Computed values

We ran r2SCAN+rVV10 on NaLi2InP2 in I-42d and found that its formation energy is -0.61 eV per atom.